Calculated properties

compound & system & method & remark & result \\
\hline
α-quartz SiO2(10-10) with 7.6 vicinal silanols per nm² & etch step (*O)3Si(OH) + HCl(g) → (*O)3SiCl + H2O(g) (HCl replacing OH), 1.31 nm² cell & HSE06-D3(BJ)//r2SCAN+rVV10 & - & lowest unoccupied energy level of the slab relative to vacuum after the reaction step and removal of any gaseous product -1.87 eV \\
H-Si(111) surface with each top Si atom singly terminated & etch step (*Si)GeH2Cl + HF(g) → *SiH + GeH2ClF(g) (HF breaking the last Ge-Si back bond), 1.15 nm² cell & HSE06-D3(BJ)//r2SCAN+rVV10 & its k-points omit Γ, so the gap may be too wide & lowest unoccupied energy level of the slab relative to vacuum after the reaction step and removal of any gaseous product -3.42 eV \\
(2×1) Ge(100) with one hydrogen atom chemisorbed on each atom of the surface dimers & etch step (*Ge)2(*GeH)GeH + HF(g) + H2O(g) → (*Ge)(*GeH)GeHF + *GeH + H2O(g) (HF breaking the Ge-Ge back bond, with H2O as the proton's relay), 1.28 nm² cell & HSE06-D3(BJ)//r2SCAN+rVV10 & its k-points omit Γ, so the gap may be too wide & lowest unoccupied energy level of the slab relative to vacuum after the reaction step and removal of any gaseous product -3.62 eV \\
β-Si₃N₄(0001) (NH₂: 6.0 nm⁻², NH: 6.0 nm⁻²) & etch step (*N)2(*NH)SiH + HF(g) → (*N)2(*NH)SiF + H2(g) (HF replacing H), 1.50 nm² cell & HSE06-D3(BJ)//r2SCAN+rVV10 & - & lowest unoccupied energy level of the slab relative to vacuum after the reaction step and removal of any gaseous product -0.73 eV \\
hydroxylated monoclinic HfO2(001), with 7.6 bridging OH per nm² & reaction O-H* + InMe3 → O-InMe2* + CH4 (first ligand exchange), 1.06 nm² cell & HSE06-D3(BJ)//r2SCAN+rVV10 & - & energy of the slab's lowest unoccupied state relative to the vacuum level after reaction and removal of any gas-phase product -1.85 eV \\